Simulation summary

Q: What does r2SCAN+rVV10 give for Er-substituted m-phase Hf$_{0.5}$Zr$_{0.5}$O$_2$ (P21/c) with an Er cation fraction of 6.25% and a compensating O-vacancy fraction of 1.56% (ε$_{xx}$ = ε$_{yy}$ = 0% referred to the polar phase's (111) plane, this phase's own lowest-energy orientation, one SQS realization, Hf$_{15}$Zr$_{15}$Er$_2$O$_{63}$) (remark: not checked against measurements; the monoclinic phase is strongly distorted)?
A: The mean static k value at fixed strain is 25.9, the ε$_{zz}$(0) at fixed strain, z along the film normal, long axis ≈55° and twofold axis ≈55° from z, z within its acute angle is 24.0, the ⟨ε$_∞$⟩ is 4.67, the smallest eigenvalue of the static ε$_r$ tensor at zero strain change is 17.3, the ε$_2$^S (static, ε$_1$^S ≤ ε$_2$^S ≤ ε$_3$^S, principal values) is 24.1 and the largest principal static relative permittivity ε^S is 36.4.

Task: estimate the HISS result for O vacancy in the vicinity of the a-In$_3$GaZn$_2$O$_8$/a-Al$_2$O$_3$ interface (1.7 Å into the amorphous In3GaZn2O8 from interface 2, total charge +2, reaction: H in the O vacancy + H on a nearby anion → the vacancy + H2) (remark: one path at one site in one model; may include a change elsewhere in the stack; the products have a lower arrangement; not checked against measurements).
Answer: reverse barrier 0.11 eV and reaction energy 1.47 eV

Q: What does r2SCAN+rVV10 give for wurtzite GaN co-doped with Mg (16.7% of cation sites) and Nb (8.33% of cation sites) (no applied stress, one SQS realization with cell contents Ga$_{36}$Mg$_8$Nb$_4$N$_{48}$)?
A: The average QTAIM atomic charge of Ga is 1.65 e, the average QTAIM atomic charge of Mg is 1.70 e, the average QTAIM atomic charge of Nb is 2.36 e and the average QTAIM atomic charge of N is -1.72 e.

Task: estimate the DD-PBE0 on HSE06 geometries result for Cu on In's site in bixbyite In2O3 (Ia-3) (charge 0, spin 1, on the In site with 6 O at a mean 2.18 Å, about S6 symmetry, nucleus: In with 6 O at 2.13 to 2.22 Å, 3.3 Å from the atom with the most spin, mean of 6 alike) (remark: the isotropic part lacks core polarization).
Answer: isotropic part of the ¹¹⁵In hyperfine interaction -31.6 MHz and ¹¹⁵In dipolar hyperfine coupling T (A∥ = A$_{iso}$ + 2T) 0.20 MHz

Task: estimate the HSE06+D3(BJ)//r2SCAN+rVV10 result for a single Cu adatom on chlorinated monoclinic HfO2(-111), with 2.3 terminal Cl and 6.9 bridging Cl per nm² (reactive adsorption included) (remark: the same calculation in r2SCAN+rVV10 missed its lab check; it reacts with the surface, and a lower structure may well be missing).
Answer: energy required to remove the adatom from the surface to vacuum as a free atom 1.77 eV

Task: estimate the HSE06 on r2SCAN+rVV10 geometries result for a 180° domain wall on the (010) plane of Pca2_1 Hf$_{0.5}$Zr$_{0.5}$O$_2$ (with the tetragonal pattern reversed and the polar layers in register, which is locally Pbca, cations ordered in planes that alternate along c, at +2% biaxial strain across the polar axis) (remark: not checked against measurements).
Answer: calculated band gap (of a single domain, on the supercell's k-mesh) 5.59 eV, calculated band gap (with the walls, on the supercell's k-mesh) 5.51 eV, VBM shift relative to a single domain -0.01 eV and conduction band minimum relative to that of a single domain -0.09 eV

Q: What does ωB97M-V//ωB97X-D3(BJ) give for the gas-phase dissociative ionization e⁻ + Ru(C2Me2)(CO)4 → Ru(C2Me2)(CO)3⁺ + CO + 2 e⁻ (C2Me2: 2-butyne) (remark: not checked against measurements; far from the other functionals)?
A: The thermochemical threshold E$_{th}$(0 K) is 7.91 eV.

Q: What does PBE0-D3(BJ)/SMD//B3LYP-D4 give for aqueous-phase Si–H scission of SiH$_3$-H by the OH⁻ ion (explicit solvation by 3 further H2O, 1 mol dm⁻³ etchant, by an associative mechanism) (remark: this method missed its lab check)?
A: The relative free energy of the product complex (PC) at 25 °C, with the sum of the isolated reactants set to zero is -60.5 kJ mol⁻¹.

Task: estimate the scalar-relativistic r2SCAN result for a single gas-phase pair of neutral N and Ti atoms (pair energy minus the sum of the isolated-atom energies, lowest state found) (remark: not checked against measurements; r2SCAN's free Ti atom has a configuration that isn't the lowest in CCSD(T)).
Answer: interatomic potential at 0.7 Å 114.4 eV, interatomic potential at 0.8 Å 61.67 eV, interatomic potential at 0.9 Å 32.42 eV, interatomic potential at 1 Å 16.01 eV, interatomic potential at 1.1 Å 6.570 eV and interatomic potential at 1.2 Å 0.965 eV

Q: What does PBE0-D3(BJ)//ωB97X-D3(BJ) give for the unimolecular gas-phase decomposition of Nb(SH) to Nb + SH (remark: not checked against measurements)?
A: The BDE(0 K) is 3.54 eV.

Q: What does rev-vdW-DF2 give for CH$_2$NH adsorbed on the Al-terminated (110) surface of γ-TiAl?
A: The shortest C–Al bond length between adsorbate and surface is 2.17 Å, the shortest C–Ti bond length between adsorbate and surface is 2.40 Å, the shortest H–Ti bond length between adsorbate and surface is 2.04 Å, the shortest N–Al bond length between adsorbate and surface is 1.92 Å, the shortest N–Ti bond length between adsorbate and surface is 2.18 Å and the d$_{max}$(C-H) within the adsorbate is 1.15 Å.

Task: estimate the RPBE//rev-vdW-DF2 result for the reaction CH2CHCHC* → CHCHCHC* + H* on Si-terminated ZrSi2(021) (axes c < a < b).
Answer: E$_{TS}$ − E$_{IS}$, with the adsorbed reactant as initial state 1.17 eV

Q: What does ωB97M-V//ωB97X-D3(BJ) give for gaseous P(OMe) (name: methoxophosphorus) (remark: not checked against measurements)?
A: The ionization energy without geometry relaxation is 8.14 eV, the adiabatic ionization energy is 7.79 eV, the vertical first electron affinity is 0.57 eV, the adiabatic electron affinity E$_{ea}$ is 0.70 eV and the vertical detachment energy of the anion is 0.79 eV.

Task: estimate the CCSD(T)//ωB97X-D3(BJ) result for the gas-phase dissociative electron attachment e⁻ + Bi(OMe)2 → Bi(OMe) + OCH3⁻ (remark: not checked against measurements).
Answer: thermochemical threshold E$_{th}$(0 K) 0.69 eV

Task: estimate the HSE06-D3//r2SCAN+rVV10 result for N$_2$O/Si(111):CH$_3$, with each top-layer Si bonded to a single CH$_3$ (undissociated, 0.87 molecules/nm²) (remark: not checked against measurements; at best metastable, as a reacted form is lower in r2SCAN+rVV10).
Answer: adsorption energy E$_{ads}$ (negative = exothermic) -0.14 eV

Task: estimate the B2GP-PLYP-D3(BJ)//ωB97X-D3(BJ) result for the unimolecular gas-phase decomposition of WF$_2$(NH$_2$) to WF$_2$ + NH$_2$ (remark: not checked against measurements; a ground state's spin is unsure).
Answer: BDE(0 K) 3.85 eV

Task: estimate the harmonic transition-state theory on r2SCAN+rVV10//rev-vdW-DF2 result for the surface reaction CH$_2$CHCCH$_2$* + O* ⟶ CH$_2$CHCCH* + OH* on the Rh(211) slab (remark: the same calculation in rev-vdW-DF2 missed its lab check on barriers; the slab's lower magnetic state isn't used).
Answer: log10 of the site-normalized forward rate constant in s⁻¹ at unit coverages, 200 °C 3.8, log10 of the site-normalized forward rate constant in s⁻¹ at unit coverages, 300 °C 5.4, log10 of the site-normalized forward rate constant in s⁻¹ at unit coverages, 400 °C 6.5 and base-10 logarithm of the per-site reverse rate constant in s⁻¹ at 300 °C and unit coverages -1.3

Q: What does ωB97M-V//r2SCAN+rVV10 give for the reaction O-H* + AlMe2Cl → O-AlMeCl* + CH4 (first ligand exchange) on hydroxylated hexagonal La2O3(0001), with 10.0 OH per nm² (1.20 nm² cell) (remark: not checked against measurements)?
A: The binding energy before reaction (negative if bound) is -2.80 eV, the overall reaction energy, from separated reactants to separated products is -3.68 eV, the E(adsorbed products) − E(separated reactants), before desorption is -3.88 eV and the desorption energy of the gas-phase product is 0.20 eV.

Task: estimate the HSE06+rVV10 on r2SCAN+rVV10 geometries result for one manganese atom on free-standing monolayer 1H-MoTe$_2$ with one molybdenum vacancy (remark: not checked against measurements; a trap on the path costs more to leave; leaving the opening costs more).
Answer: permeation barrier across the sheet, referenced to the landing site 0.46 eV

Q: What does transition-state theory on HSE06-D3(BJ)//r2SCAN+rVV10 give for MoO2Cl2 adsorbed on a full inhibitor layer of butanethiol (bound by BuSH + OH* → C4H9S* + H2O; 4.1 per nm²) on Mo native oxide, modeled as a-MoO$_3$ with 4.1 OH/nm² (10 Pa gas pressure, 1.46 nm² cell) (remark: not checked against measurements; one patch of a glass that a learned potential made; with estimated vibrations)?
A: The log10(equilibrium coverage) of the molecularly adsorbed species at 400 °C, as a fraction of sites and with reactions neglected is -7.9.

Q: What does r2SCAN+rVV10//rev-vdW-DF2 give for the reaction SiCl2I* → SiCl2* + I* on Si-terminated NbSi2(10-12) (remark: not checked against measurements)?
A: The surface reaction energy ΔE, each adsorbate in its own cell is -0.54 eV.

Q: What does scalar-relativistic r2SCAN give for a single gas-phase pair of neutral Ag and Ta atoms (lowest-energy electronic state found)?
A: The highest occupied one-electron energy level at an internuclear separation of 0.4 Å is -4.76 eV, the highest occupied one-electron energy level at an internuclear separation of 0.45 Å is -4.23 eV, the highest occupied one-electron energy level at an internuclear separation of 0.5 Å is -3.42 eV, the highest occupied one-electron energy level at an internuclear separation of 0.6 Å is -4.18 eV, the highest occupied one-electron energy level at an internuclear separation of 0.7 Å is -4.17 eV and the highest occupied one-electron energy level at an internuclear separation of 0.8 Å is -4.49 eV.

Q: What does r2SCAN+rVV10 give for a surface O atom (bonded to Ga, Zn and In, and to Hf of the adsorbate; 1.7 Å below the adsorbate-free surface's top heavy atom) beside intact adsorbed Hf(NMe2)4 on pristine surface of amorphous InGaZnO$_4$ (at a coverage of 0.86/nm²) (remark: one small patch, and a learned potential made the glass; partly dissociated, with a bond stretched by over 18%)?
A: The O-Ga bond distance is 1.95 Å, the O-Zn bond distance is 1.99 Å, the O-In bond distance is 2.27 Å and the O–Hf bond length to the adsorbate is 2.27 Å.

Q: What does optB88-vdW//rev-vdW-DF2 give for the reaction Me-amd* + H2O2* → HMe-amd* + OOH* on Cu(111) (HMe-amd: N,N'-dimethylacetamidine, Me-amd: N,N'-dimethylacetamidinate) (remark: not checked against measurements)?
A: The surface reaction energy ΔE, each adsorbate in its own cell is -0.15 eV.

Q: What does r2SCAN-D4//PBE0-D3(BJ) give for the gas-phase reaction SiMe3Et → SiMe3 + Et?
A: The bond dissociation energy at 298 K (as an enthalpy) is 334.2 kJ mol⁻¹.

Q: What does HISS + transition-state theory with r2SCAN prefactors give for an O vacancy in amorphous In-Ga oxide (In:Ga = 2:1) (180-atom sample no. 6) (remark: a learned potential made the glass; not checked against measurements; the highest saddle's energy is only estimated; corrected for the glass's own relaxation)?
A: The activation energy for defect diffusion (charge +2, 100–400 °C) is 1.78 eV and the log10 of the diffusion prefactor in cm²/s (charge +2, 100 to 400 °C) is -0.7.

Q: What does r2SCAN+rVV10 give for a full inhibitor layer of butylphosphonic acid (bound by BuPO3H2 → PC4H10O3* + ½ H2) on clean (110) surface of molybdenum (supercell area 1.54 nm², surface density 5.9 molecules per nm²)?
A: The Φ is 2.53 eV.

Q: What does PBE0-D3(BJ) give for gaseous B(SiH3)Cl2?
A: The R(B-Si), central atom-ligand is 2.019 Å, the R(B-Cl), central atom-ligand is 1.744 Å, the q$_{IAO}$ of the central B is -0.05 e and the QTAIM charge on the central B is 0.80 e.

Task: estimate the RPBE//rev-vdW-DF2 result for CHCCHC* on Ru(0001) (remark: the same calculation in rev-vdW-DF2 missed its lab check).
Answer: formation energy referenced to gas-phase CH$_4$ and H$_2$ 5.13 eV

Task: estimate the ωB97M-V//ωB97X-D3(BJ) result for the gas-phase dissociative ionization e⁻ + Si(OMe)(OEt) → Si(OMe)⁺ + OEt + 2 e⁻ (remark: not checked against measurements; a structure keeps a stray imaginary mode).
Answer: thermochemical threshold E$_{th}$(0 K) 10.80 eV

Q: What does r2SCAN + Boltzmann transport with a constant mean free path give for RhGa3 (P42/mnm) (r2SCAN structure) (remark: this method missed its lab check; a component's sign depends on the scattering that is assumed; the bands' parts of the mean Hall coefficient nearly cancel, so unequal scattering could change even its sign)?
A: The ordinary Hall coefficient for B ∥ a and ω$_{cτ}$ ≪ 1 at 295 K (R$_H$ < 0 for electrons) is 8.17 ×10⁻¹⁰ m³/C, the low-field ordinary Hall coefficient R$_H$ at 295 K for B ∥ c is -26.4 ×10⁻¹⁰ m³/C and the ordinary ⟨R$_H$⟩ (295 K, B → 0, orientation average) is -3.37 ×10⁻¹⁰ m³/C.

Task: estimate the r2SCAN on HSE06 geometries result for a pair made of nitrogen on the carbon site and an interstitial oxygen atom (N$_{C}$–O$_{i}$) in 4H-SiC (4H polytype, charge 0, spin 1/2, on the quasi-cubic site of C, about Cs symmetry, nucleus: C with 4 Si at 1.85 to 1.88 Å, 1.85 Å from the atom with the most spin, mean of 2 alike) (remark: this charge is never the stable one).
Answer: net unpaired spin inside the atomic Voronoi polyhedron 0.039 electrons